{"compound": "IrRh₂O₆", "space_group": "P4₂/mnm, no. 136", "method": "r²SCAN", "bulk modulus [GPa]": 275}
{"compound": "lanthanum arsenate", "space_group": "I4₁/amd, no. 141", "method": "r²SCAN", "bulk modulus [GPa]": 117}